Computed values

According to r2SCAN, Mo3GeSi5 (Fmm2, #42) (spin-orbit: if heavy) has a lowest principal value of ρ_e-ph at 300 K from r2SCAN with any correction for spin-orbit interaction of 12.53 μΩ cm, a r2SCAN electrical resistivity anisotropy ratio (max/min, including any SOC correction) of 1.44, a phonon contribution to the resistivity at 77 K from Ziman's formula with the r2SCAN functional and any spin-orbit coupling (SOC) correction of 1.16 μΩ cm, a (1/ρ)(dρ/dT) of the phonon-limited resistivity at 300 K in r2SCAN with any SOC correction of 0.427 % per K, a Drude momentum relaxation time of electrons at 300 K in r2SCAN, with any spin-orbit coupling correction included of 62.0 fs and a r2SCAN plasma energy including any spin-orbit correction of 2.25 eV.